DFT results

RuSbTe4 (space group #10)
functional: r2SCAN+rVV10
V/N: 27 Å³/atom